DFT results

Q: What does GLLB-SC give for B3NP2 [Imm2]?
A: The hole effective mass mh* harmonically averaged over directions is 0.294 m₀.

Q: What does PBEsol give for tetragonal Li2SrSnS4 [I-42m]?
A: The hole effective mass mh* harmonically averaged over directions is 0.776 m₀.

Task: estimate the SCAN result for monoclinic BiS2 [C2/m] (-1.6% axial strain in the [100] direction).
Answer: hole effective mass mh* harmonically averaged over directions 0.309 m₀

Task: estimate the LDA result for trigonal Ge2In2O5 [P-3m1] (in the Ge2Ga2O5 lattice).
Answer: hole effective mass mh* harmonically averaged over directions 0.710 m₀

Q: What does LDA give for monoclinic YCuSe2 [P21/c] ((100)-plane biaxial strain: +3%)?
A: The hole effective mass mh* harmonically averaged over directions is 0.265 m₀.

Task: estimate the PBE result for CdHgSTe [P2] (+3% biaxial strain in the (100) plane, other dimensions held).
Answer: hole effective mass mh* harmonically averaged over directions 0.889 m₀ and average in-plane normal stress (+ tensile, − compressive) 1.803 GPa

Task: estimate the PBEsol result for trigonal SnSi3O8 [P3] (remark: doubtful).
Answer: hole effective mass mh* harmonically averaged over directions 2.401 m₀

Task: estimate the PBE result for monoclinic CdZnGa4O8 [C2/m] ((001)-plane biaxial strain: +0.5%) (remark: doubtful).
Answer: hole effective mass mh* harmonically averaged over directions 1.684 m₀

Task: estimate the LDA result for KNaH2S2 [Pm].
Answer: hole effective mass mh* harmonically averaged over directions 0.935 m₀

Task: estimate the PBE+D3(BJ) result for trigonal In2AlGaSSe3 [P3m1] (+1.6% axial strain in the [1-100] direction).
Answer: hole effective mass mh* harmonically averaged over directions 0.224 m₀, ΔE vs. the undeformed cell 1.354 meV atom⁻¹ and σ (uniaxial, tension positive) 1.085 GPa

Q: What does PBEsol give for rhombohedral Sn2WSiO8 [R3m]?
A: The hole effective mass mh* harmonically averaged over directions is 3.193 m₀.

Task: estimate the revTPSS result for Ba2ZrTiO6 [P4/mmm] (+3% uniaxial strain along [110]).
Answer: hole effective mass mh* harmonically averaged over directions 1.279 m₀, ΔE vs. the undeformed cell 9.123 meV atom⁻¹ and σ (uniaxial, tension positive) 7.290 GPa

Q: What does PBE+D3(BJ) give for Mg2ZnCl6 [C2/m]?
A: The hole effective mass mh* harmonically averaged over directions is 1.487 m₀, the Voigt–Reuss–Hill shear modulus is 12.66 GPa, the Young's modulus (Voigt–Reuss–Hill average) is 32.18 GPa and the isotropic Poisson ratio (VRH) is 0.271.

Q: What does PBE+D3 give for monoclinic Al4B3P7 [Cm] ((001)-plane biaxial strain: +0.5%) (remark: doubtful)?
A: The hole effective mass mh* harmonically averaged over directions is 0.348 m₀.

Task: estimate the PBEsol result for a two-dimensional crystal of Mo2S3Te (both in-plane lattice constants changed by -3%).
Answer: hole effective mass mh* harmonically averaged over directions 3.047 m₀, ΔE vs. the undeformed cell 28.27 meV atom⁻¹ and average in-plane stress (tensile positive) -5.205 N/m

Task: estimate the revPBE result for rhombohedral LaCuNCl [R3m] (remark: doubtful).
Answer: hole effective mass mh* harmonically averaged over directions 2.255 m₀